Compound; Symmetry; Theory; Remark; Result
Ta3NbMo4; P4/mmm; PET-OMat-S (machine-learned potential); without LO-TO splitting; top zone-centre optical mode 238 cm⁻¹
tetragonal Ba2Mg5Si3; P4mm, #99; WC; -; formation energy -0.31 eV atom⁻¹